According to PBEsol+DMFT, a copper-for-cobalt substitution (CuCo) in MnCoPt6 (space group P4/mmm) (1/4 substitution) (remark: not the ground state) has a long-time d-shell moment in the paramagnet (maximum over sites) of 3.938 μB and a largest unscreened (instantaneous) d-shell local moment of 4.044 μB.

At the DFT-PBEsol level, a neutral zinc-site vacancy (VZn) (site 2 of 3) in Mg3CdZn3O7 (space group Cm) (simulation box of 28 atoms) shows a total magnetization of the cell of 2 μB and a maximum local spin moment of 0.420 μB.

According to DFT-PBEsol, YTaN2O (space group Ima2) has a formation energy from the elements of -2.06 eV/atom.

According to DSH, Sn substituting for P in CuPN2 (space group I-42d) (1 in 10) has a calculated energy separation between the highest filled and lowest empty states of 2.876 eV, a total magnetization of the cell of 1 μB and a maximum local spin moment of 0.860 μB.